Calculated properties

BaAuP (P63/mmc) was studied in r2SCAN + spin-orbit coupling (remark: The undoped crystal's own electrons and holes change the coefficient by 10 μV/K or more up to 10²⁰ per cm³ at 300 K, up to 10²⁰ at 600 K and up to 10²⁰ at 900 K, and the second set's often at heavier doping and lower temperature too. Those values, of which some even have their sign reversed, hang on the overlap, and on giving electrons and holes the same relaxation time. r2SCAN can close a real gap), where its undoped carriers of each sign (300 K) equals 1.4e+20 per cm³, its undoped carriers of each sign (600 K) equals 1.7e+20 per cm³ and its undoped carriers of each sign (900 K) equals 2.2e+20 per cm³.
rock-salt PrN (Fm$\bar{3}$m) was studied in HSE, where its undoped carriers of each sign (300 K) equals 5.2e+14 per cm³, its undoped carriers of each sign (600 K) equals 3.2e+17 per cm³ and its undoped carriers of each sign (900 K) equals 3.9e+18 per cm³.
Mo2 S3 Se1 (P$\bar{6}$m2) was studied in r2SCAN + spin-orbit coupling (remark: The undoped crystal's own electrons and holes change the coefficient by 10 μV/K or more up to 10¹⁹ per cm³ at 900 K, and the second set's often at heavier doping and lower temperature too. Those values hang on the gap, and on giving electrons and holes the same relaxation time. r2SCAN usually makes a gap too narrow), where its undoped carriers of each sign (600 K) equals 3.9e+16 per cm³ and its undoped carriers of each sign (900 K) equals 1.2e+18 per cm³.
Cu2 Ga2 S1 Se3 (C2) was studied in r2SCAN + spin-orbit coupling (remark: The undoped crystal's own electrons and holes change the coefficient by 10 μV/K or more up to 10¹⁸ per cm³ at 900 K, and the second set's often at heavier doping and lower temperature too. Those values hang on the gap, and on giving electrons and holes the same relaxation time. r2SCAN usually makes a gap too narrow. HSE06 gives these bands a gap of 1.51 eV), where its undoped carriers of each sign (600 K) equals 1.4e+16 per cm³ and its undoped carriers of each sign (900 K) equals 3.3e+17 per cm³.
Within r2SCAN + spin-orbit coupling, O3 Rb2 Sn2 (R$\bar{3}$m) is found to have a undoped carriers of each sign (600 K) of 6.5e+13 per cm³ and a undoped carriers of each sign (900 K) of 8.6e+15 per cm³.
Within r2SCAN + spin-orbit coupling, Sc1 Sr1 Te4 Y1 (P2/m) (remark: The undoped crystal's own electrons and holes change the coefficient by 10 μV/K or more up to 10¹⁸ per cm³ at 600 K and up to 10¹⁹ at 900 K, and the second set's often at heavier doping and lower temperature too. Those values hang on the gap, and on giving electrons and holes the same relaxation time. r2SCAN usually makes a gap too narrow. HSE06 gives these bands a gap of 0.73 eV) is found to have a undoped carriers of each sign (300 K) of 5.1e+15 per cm³, a undoped carriers of each sign (600 K) of 7.2e+17 per cm³ and a undoped carriers of each sign (900 K) of 5.4e+18 per cm³.
Within r2SCAN + spin-orbit coupling, As8Te9 (R-3m) (remark: The undoped crystal's own electrons and holes change the coefficient by 10 μV/K or more up to 10¹⁹ per cm³ at 300 K, up to 10²⁰ at 600 K and up to 10²⁰ at 900 K, and the second set's often at heavier doping and lower temperature too. Those values, of which some even have their sign reversed, hang on the overlap, and on giving electrons and holes the same relaxation time. r2SCAN can close a real gap. HSE06 gives these bands no gap) is found to have a undoped carriers of each sign (300 K) of 1.6e+19 per cm³, a undoped carriers of each sign (600 K) of 4.9e+19 per cm³ and a undoped carriers of each sign (900 K) of 9.6e+19 per cm³.
Within r2SCAN + spin-orbit coupling, In3 Sc1 Se6 Y2 (C2/m) (remark: The undoped crystal's own electrons and holes change the coefficient by 10 μV/K or more up to 10¹⁸ per cm³ at 900 K, and the second set's often at heavier doping and lower temperature too. Those values hang on the gap, and on giving electrons and holes the same relaxation time. r2SCAN usually makes a gap too narrow. HSE06 gives these bands a gap of 0.95 eV) is found to have a undoped carriers of each sign (600 K) of 1.2e+17 per cm³ and a undoped carriers of each sign (900 K) of 1.9e+18 per cm³.
rhombohedral Bi was studied in HSE06 + spin-orbit coupling, where its undoped carriers of each sign (300 K) equals 6.1e+18 per cm³, its undoped carriers of each sign (600 K) equals 1.9e+19 per cm³ and its undoped carriers of each sign (900 K) equals 4.9e+19 per cm³.
Within r2SCAN + spin-orbit coupling, Ca1 Te2 (I4/mcm) (remark: The undoped crystal's own electrons and holes change the coefficient by 10 μV/K or more up to 10¹⁸ per cm³ at 300 K, up to 10¹⁹ at 600 K and up to 10²⁰ at 900 K, and the second set's often at heavier doping and lower temperature too. Those values, of which some even have their sign reversed, hang on the gap, and on giving electrons and holes the same relaxation time. r2SCAN usually makes a gap too narrow. HSE06 gives these bands a gap of 0.58 eV) is found to have a undoped carriers of each sign (300 K) of 1.4e+17 per cm³, a undoped carriers of each sign (600 K) of 6e+18 per cm³ and a undoped carriers of each sign (900 K) of 2.7e+19 per cm³.
AgPtAsS2 (Cmc21) was studied in r2SCAN + spin-orbit coupling (remark: The undoped crystal's own electrons and holes change the coefficient by 10 μV/K or more up to 10¹⁸ per cm³ at 300 K, up to 10¹⁹ at 600 K and up to 10²⁰ at 900 K, and the second set's often at heavier doping and lower temperature too. Those values, of which some even have their sign reversed, hang on the gap, and on giving electrons and holes the same relaxation time. r2SCAN usually makes a gap too narrow. HSE06 gives these bands a gap of 0.69 eV), where its undoped carriers of each sign (300 K) equals 2.2e+17 per cm³, its undoped carriers of each sign (600 K) equals 5.9e+18 per cm³ and its undoped carriers of each sign (900 K) equals 3e+19 per cm³.
Within r2SCAN + spin-orbit coupling, 2H-WTe2 (P63/mmc) (remark: The undoped crystal's own electrons and holes change the coefficient by 10 μV/K or more up to 10¹⁹ per cm³ at 900 K, and the second set's often at heavier doping and lower temperature too. Those values hang on the gap, and on giving electrons and holes the same relaxation time. r2SCAN usually makes a gap too narrow. HSE06 gives these bands a gap of 0.98 eV) is found to have a undoped carriers of each sign (600 K) of 6.4e+16 per cm³ and a undoped carriers of each sign (900 K) of 1.7e+18 per cm³.
Within r2SCAN + spin-orbit coupling, Ba2HfSe4 (I4/mmm) (remark: The undoped crystal's own electrons and holes change the coefficient by 10 μV/K or more up to 10¹⁸ per cm³ at 600 K and up to 10¹⁹ at 900 K, and the second set's often at heavier doping and lower temperature too. Those values, of which some even have their sign reversed, hang on the gap, and on giving electrons and holes the same relaxation time. r2SCAN usually makes a gap too narrow. HSE06 gives these bands a gap of 1.12 eV) is found to have a undoped carriers of each sign (600 K) of 5e+16 per cm³ and a undoped carriers of each sign (900 K) of 1.2e+18 per cm³.
Within r2SCAN + spin-orbit coupling, As1 In3 Te3 (Cm) (remark: The undoped crystal's own electrons and holes change the coefficient by 10 μV/K or more up to 10¹⁸ per cm³ at 300 K, up to 10¹⁹ at 600 K and up to 10²⁰ at 900 K, and the second set's often at heavier doping and lower temperature too. Those values, of which some even have their sign reversed, hang on the gap, and on giving electrons and holes the same relaxation time. r2SCAN usually makes a gap too narrow. HSE06 gives these bands a gap of 0.37 eV) is found to have a undoped carriers of each sign (300 K) of 4.3e+17 per cm³, a undoped carriers of each sign (600 K) of 3.5e+18 per cm³ and a undoped carriers of each sign (900 K) of 1e+19 per cm³.
Within HSE06 + spin-orbit coupling, half-Heusler ZrCoBi is found to have a undoped carriers of each sign (600 K) of 1.3e+15 per cm³ and a undoped carriers of each sign (900 K) of 1.5e+17 per cm³.
Bi1 I3 (P$\bar{3}$1m) was studied in HSE06 + spin-orbit coupling, where its undoped carriers of each sign (900 K) equals 7.6e+15 per cm³.
Cd1 Li2 Sn1 (F$\bar{4}$3m) was studied in r2SCAN + spin-orbit coupling (remark: The undoped crystal's own electrons and holes change the coefficient by 10 μV/K or more up to 10²⁰ per cm³ at 300 K, up to 10²⁰ at 600 K and up to 10²⁰ at 900 K, and the second set's often at heavier doping and lower temperature too. Those values hang on the overlap, and on giving electrons and holes the same relaxation time. r2SCAN can close a real gap. HSE06 gives these bands no gap), where its undoped carriers of each sign (300 K) equals 6.6e+19 per cm³, its undoped carriers of each sign (600 K) equals 9.6e+19 per cm³ and its undoped carriers of each sign (900 K) equals 1.4e+20 per cm³.
In3AlN4 (Cm) was studied in HSE06 + spin-orbit coupling, where its undoped carriers of each sign (900 K) equals 5.8e+15 per cm³.
In1 S4 Sb1 (P2/m) was studied in HSE06 + spin-orbit coupling, where its undoped carriers of each sign (600 K) equals 1.8e+15 per cm³ and its undoped carriers of each sign (900 K) equals 1.5e+17 per cm³.
Within HSE06 + spin-orbit coupling, Al1 Rb6 Sb3 (P2$_1$/m) is found to have a undoped carriers of each sign (600 K) of 6.9e+15 per cm³ and a undoped carriers of each sign (900 K) of 2.6e+17 per cm³.
YCuPb (P63mc) was studied in r2SCAN + spin-orbit coupling (remark: The undoped crystal's own electrons and holes change the coefficient by 10 μV/K or more up to 10²⁰ per cm³ at 300 K, up to 10²⁰ at 600 K and up to 10²¹ at 900 K, and the second set's often at heavier doping and lower temperature too. Those values, of which some even have their sign reversed, hang on the overlap, and on giving electrons and holes the same relaxation time. r2SCAN can close a real gap. HSE06 gives these bands no gap), where its undoped carriers of each sign (300 K) equals 3.8e+20 per cm³, its undoped carriers of each sign (600 K) equals 4.1e+20 per cm³ and its undoped carriers of each sign (900 K) equals 4.7e+20 per cm³.
Bi1 Sb3 Te6 (Cm) was studied in r2SCAN + spin-orbit coupling (remark: The undoped crystal's own electrons and holes change the coefficient by 10 μV/K or more up to 10¹⁸ per cm³ at 300 K, up to 10¹⁹ at 600 K and up to 10²⁰ at 900 K, and the second set's often at heavier doping and lower temperature too. Those values hang on the gap, and on giving electrons and holes the same relaxation time. r2SCAN usually makes a gap too narrow. HSE06 gives these bands a gap of 0.12 eV), where its undoped carriers of each sign (300 K) equals 1e+18 per cm³, its undoped carriers of each sign (600 K) equals 1.1e+19 per cm³ and its undoped carriers of each sign (900 K) equals 3.5e+19 per cm³.
Within HSE06 + spin-orbit coupling, Cd3 Se4 Zn1 (P$\bar{4}$3m) is found to have a undoped carriers of each sign (900 K) of 1.4e+15 per cm³.
Within HSE06 + spin-orbit coupling, antiperovskite Y$_3$InC is found to have a undoped carriers of each sign (300 K) of 6.7e+19 per cm³, a undoped carriers of each sign (600 K) of 1e+20 per cm³ and a undoped carriers of each sign (900 K) of 1.6e+20 per cm³.
Within HSE06 + spin-orbit coupling, monoclinic Cu$_2$SnS$_3$ is found to have a undoped carriers of each sign (300 K) of 7.2e+13 per cm³, a undoped carriers of each sign (600 K) of 7e+16 per cm³ and a undoped carriers of each sign (900 K) of 1e+18 per cm³.
Bi1 Se3 Si1 (R$\bar{3}$) was studied in HSE06 + spin-orbit coupling, where its undoped carriers of each sign (600 K) equals 1.6e+16 per cm³ and its undoped carriers of each sign (900 K) equals 3.7e+17 per cm³.
Se3 Ta1 (P2$_1$/m) was studied in HSE06 + spin-orbit coupling, where its undoped carriers of each sign (300 K) equals 4.5e+19 per cm³, its undoped carriers of each sign (600 K) equals 1.1e+20 per cm³ and its undoped carriers of each sign (900 K) equals 1.8e+20 per cm³.
Within r2SCAN + spin-orbit coupling, Sb3 Sc1 Te6 (R$\bar{3}$m) (remark: The undoped crystal's own electrons and holes change the coefficient by 10 μV/K or more up to 10¹⁸ per cm³ at 600 K and up to 10¹⁹ at 900 K, and the second set's often at heavier doping and lower temperature too. Those values, of which some even have their sign reversed, hang on the gap, and on giving electrons and holes the same relaxation time. r2SCAN usually makes a gap too narrow. HSE06 gives these bands a gap of 0.87 eV) is found to have a undoped carriers of each sign (300 K) of 1.4e+14 per cm³, a undoped carriers of each sign (600 K) of 2.8e+17 per cm³ and a undoped carriers of each sign (900 K) of 5.1e+18 per cm³.
Within HSE06 + spin-orbit coupling, Bi2 Ca2 O2 Se3 (C2/m) is found to have a undoped carriers of each sign (600 K) of 3.7e+15 per cm³ and a undoped carriers of each sign (900 K) of 2e+17 per cm³.
Pd3 S8 V2 (P$\bar{3}$m1) was studied in r2SCAN + spin-orbit coupling (remark: The undoped crystal's own electrons and holes change the coefficient by 10 μV/K or more up to 10¹⁹ per cm³ at 900 K, and the second set's often at heavier doping and lower temperature too. Those values hang on the gap, and on giving electrons and holes the same relaxation time. r2SCAN usually makes a gap too narrow. HSE06 gives these bands a gap of 1.71 eV), where its undoped carriers of each sign (600 K) equals 2e+16 per cm³ and its undoped carriers of each sign (900 K) equals 1e+18 per cm³.
Within HSE06 + spin-orbit coupling, Li2NbO3 (C2/m) is found to have a undoped carriers of each sign (900 K) of 2e+16 per cm³.
SrSn3Se4 (Pm) was studied in r2SCAN + spin-orbit coupling (remark: The undoped crystal's own electrons and holes change the coefficient by 10 μV/K or more up to 10¹⁸ per cm³ at 900 K, and the second set's often at heavier doping and lower temperature too. Those values hang on the gap, and on giving electrons and holes the same relaxation time. r2SCAN usually makes a gap too narrow. HSE06 gives these bands a gap of 0.83 eV), where its undoped carriers of each sign (600 K) equals 3.3e+16 per cm³ and its undoped carriers of each sign (900 K) equals 7.1e+17 per cm³.